Calculated properties

compound  system  theory  remark  O 1s chemical shift from the average binding energy in the bulk-like region of the amorphous SiO2 in the absence of the defect [eV]
(110)Si/SiO2 structure (model no. 2)  O atom (bonded to 2 Si at 1.62 to 1.65 Å with an angle of 150°; 3.5 Å from the defect's centre; 0.1 Å into the amorphous SiO2 from the interface) at a Si dangling bond (backed by three Si, a centre of the Pb family) (charge 0; spin moment 1 μB; 1.2 Å into the Si from the interface) in a stack  HSE06 ΔSCF  atoms' shifts narrowly missed their lab check; one small model of the interface; the mean of any spin-split line  -0.99